Computed values

We ran DFT (r2SCAN) on platinum on the cobalt site in L21 MnCo2Sn (substitution level 1/16) (remark: doubtful) and found that its M_tot per cell is 42.12 Bohr magnetons. We ran r²SCAN+rVV10 on a neutral oxygen vacancy defect (site 3 of 4) in FePO4 [P-1, no. 2] (periodic cell with 36 atoms) and found that its M_tot per cell is 0.000 Bohr magnetons and its largest atomic spin magnetic moment is 3.976 Bohr magnetons.